Simulation summary

Q: What does r²SCAN+D3(BJ) give for a (10-10)-oriented rhombohedral Y$_{2}$SiSe surface (No. 166) (d$_{slab}$ = 7.0 Å)?
A: The work function φ is 3.8 eV.

Task: estimate the GGA-PBEsol result for orthorhombic ordered Zr$_{2.5}$Ti$_{1.5}$AuAg (No. 44).
Answer: near-Fermi-level density of states (DOS, window half-width ≈ 0.4 eV) 0.806 states/eV per atom and ΔH$_{mix}$ relative to Zr$_{4}$AuAg (P4/mmm) and Ti$_{4}$AuAg (P4/mmm) 28.02 meV atom⁻¹

Q: What does PET-OMat-S+D3(BJ) (machine-learned potential) give for monoclinic ordered CdSnP$_{1.5}$As$_{0.5}$ (No. 5)?
A: The Debye temperature from elastic constants is 266.1 K.

Task: estimate the LDA result for a neutral P interstitial in GaAl6PAs6 (R3m) (42-atom cell, from the pure elements) (remark: doubtful: it includes the strain energy of another functional's geometry).
Answer: defect formation enthalpy ΔH$_{f}$ 2.4 eV

Task: estimate the LDA result for the point defect Sb$_{\mathrm{Sn}}$ (site 4 of 5) in trigonal Sn$_{5}$Ge$_{3}$Si$_{4}$ (No. 156) (6.67% Sb-doped) (remark: doubtful).
Answer: net spin magnetic moment per cell 0.001 Bohr magnetons and maximum spin magnetic moment on a single atom 0.000 Bohr magnetons

Task: estimate the r²SCAN result for a (010)-oriented monoclinic intermetallic Fe$_{3}$CoNi$_{6}$ surface (No. 11) (d$_{slab}$ = 4.0 Å).
Answer: near-Fermi-level density of states (DOS, window half-width ≈ 0.2 eV) 0.742 states/eV per atom, spin polarization P close to the Fermi level -59.31 % and maximum spin magnetic moment on a single atom 3.205 Bohr magnetons

Q: What does HSE give for the (100) surface of FePtPdNi (I-4m2) (5.7 Å film)?
A: The magnetization M is 1.3 μ_B/atom.

Task: estimate the HSE result for the (010) surface of monoclinic strontium calcium oxide (Sr$_{5}$CaO$_{6}$) (No. 12) (d$_{slab}$ = 5.4 Å).
Answer: ionization energy 3.4 eV

Task: estimate the GGA-PBEsol result for Sc6BiSb3Te2 (C2).
Answer: V/N 25 Å³ per atom

Q: What does HSE give for the point defect V$_{\mathrm{Mn}}^{×}$ (site 2 of 2) in rhombohedral manganese iron tantalum oxide (Mn$_{2}$FeTaO$_{6}$) (No. 146) (supercell of 40 atoms)?
A: The calculated largest gap near E$_{F}$ is 1.976 eV, the calculated HOMO-LUMO gap is 1.976 eV, the net spin magnetic moment per cell is 23 Bohr magnetons and the maximum spin magnetic moment on a single atom is 4.342 Bohr magnetons.

Q: What does GGA-PBEsol give for the point defect Ge$_{\mathrm{Cu}}^{×}$ (5-fold site) in orthorhombic calcium copper gallium germanide (CaCu$_{2}$GaGe) (No. 44) (supercell of 25 atoms)?
A: The near-Fermi-level density of states (DOS, window half-width ≈ 0.4 eV) is 0.338 states/eV per atom.

Q: What does PBE0-1/3 give for As substituting for Bi (site 2 of 2) in Y3BiO6 (R-3) (1 in 4)?
A: The calculated largest gap near E$_{F}$ is 5.369 eV and the calculated HOMO-LUMO gap is 5.369 eV.

Task: estimate the r²SCAN result for a (100)-oriented tetragonal intermetallic BaPtPdIn$_{2}$ surface (No. 129) (d$_{slab}$ = 4.7 Å).
Answer: ⟨d$_{NN}$⟩ 2.800 angstrom, slab thickness between the outermost nuclei 3.368 angstrom and separation of the closest pair of atoms 2.677 angstrom

Q: What does rev-vdW-DF2 give for rhombohedral intermetallic Zr$_{4}$NbNi$_{5}$Sn$_{5}$ (No. 160)?
A: The near-Fermi-level density of states (DOS, window half-width ≈ 0.4 eV) is 0.316 states/eV per atom.

Q: What does optB88-vdW give for Mg7Pt2Au2 (Imm2)?
A: The near-Fermi-level density of states (DOS, window half-width ≈ 0.4 eV) is 0.316 states/eV per atom.

Q: What does HSE give for rhombohedral ordered Ba$_{0.125}$Ca$_{0.375}$Sr$_{0.5}$Cd (No. 160) (remark: doubtful: the cell and its end members may not have kept one structure)?
A: The ΔH$_{mix}$ relative to BaSrCd$_{2}$ (R3m) and CaSrCd$_{2}$ (R3m) is -2.050 meV atom⁻¹.